{"formula": "Ca3AgSi3", "sg": "C2/m", "xc": "r2SCAN", "absorptive part ε2 of the interband dielectric function averaged from 800 to 2500 nm": 9.9}
{"formula": "Ti6PdSn", "sg": "Pm-3", "xc": "r2SCAN", "bulk modulus [GPa]": 131}
{"formula": "Y2Cu2Bi", "sg": "P4/mbm", "xc": "r2SCAN", "formation energy [eV per atom]": -0.48}
{"formula": "PuBrF", "sg": "P4/nmm", "xc": "r2SCAN+U", "formation energy [eV per atom]": -2.84}
{"formula": "VSb3(PO4)6", "sg": "R3", "xc": "r2SCAN+U shifted to the HSE06 gap", "ordinary index no at 589 nm (E ⊥ c)": 1.68, "refractive index n in the crystallographic c direction at λ = 589 nm": 1.67}
{"formula": "Y3Co2In", "sg": "P4/mmm", "xc": "r2SCAN", "ε2 at 3 eV excluding the intraband (Drude) term": 18, "ε2 at 5 eV excluding the intraband (Drude) term": 7.5}
{"formula": "V5W7", "sg": "C2/m", "xc": "r2SCAN", "energy width ΔE of the hyperbolic window [eV]": 0.00, "absorptive part ε2 of the interband dielectric function averaged from 800 to 2500 nm": 35}
{"formula": "Bi2FeF8", "sg": "C2/m", "xc": "r2SCAN+U shifted to the HSE06 gap", "absorption threshold for vertical transitions at α = 1 μm⁻¹ [eV]": 4.37, "calculated absorption onset energy minus bandgap [eV]": 1.25, "absorption threshold for vertical transitions at α = 10 μm⁻¹ [eV]": 5.53, "absorption coefficient at 589 nm from direct transitions [per μm]": 0.00, "ideal solar cell efficiency for a 0.5 μm thick absorber with direct absorption only [%]": 0.7}
{"formula": "Fr2HgCl2F2", "sg": "I4/mmm", "xc": "HSE06", "calculated smallest direct band-gap energy Eg,dir [eV]": 4.62, "calculated band gap in the presence of spin-orbit coupling [eV]": 3.58, "calculated min. direct gap (incl. SOC) [eV]": 4.36}
{"formula": "Ti2Pd2Cu2InAl", "sg": "P-4m2", "xc": "r2SCAN", "elastic constant C11 [GPa]": 246, "elastic constant C12 [GPa]": 69.4, "elastic constant C13 [GPa]": 141, "elastic constant C33 [GPa]": 174, "elastic constant C44 [GPa]": 89.5, "elastic constant C66 [GPa]": 19.2}
{"formula": "NaIrCdH6", "sg": "F-43m", "xc": "r2SCAN", "bulk modulus [GPa]": 60}
{"formula": "YHf2Co9", "sg": "R-3m", "xc": "r2SCAN", "formation energy [eV per atom]": -0.17}
{"formula": "C17H23Cl2N3O2Zn", "sg": "P1", "xc": "r2SCAN+rVV10", "mean Bader basin volume V_Bader of N [Å^3]": 13.0, "mean Bader basin volume V_Bader of H [Å^3]": 6.5, "mean Bader basin volume V_Bader of Zn [Å^3]": 11.1, "mean Bader basin volume V_Bader of C [Å^3]": 8.6, "mean Bader basin volume V_Bader of O [Å^3]": 15.1, "mean Bader basin volume V_Bader of Cl [Å^3]": 33.1}
{"formula": "Y2Cu3Ga", "sg": "Fmmm", "xc": "r2SCAN", "mean atomic volume [Å3/atom]": 18.9}
{"formula": "V4O3F9", "sg": "P1", "xc": "r2SCAN+U shifted to the HSE06 gap", "calculated absorption onset energy minus bandgap [eV]": 0.07, "absorption threshold for vertical transitions at α = 10 μm⁻¹ [eV]": 2.82, "absorption coefficient at 589 nm from direct transitions [per μm]": 0.00, "ideal solar cell efficiency for a 0.5 μm thick absorber with direct absorption only [%]": 9.0}
{"formula": "Cu3O2F2", "sg": "P21/c", "xc": "r2SCAN shifted to the HSE06 gap", "refractive index at 589 nm at 48° to the c axis": 2.02, "n (E ∥ b, λ = 589 nm)": 2.08, "real part of the refractive index at 589 nm with the electric field 22° off the a axis": 2.17}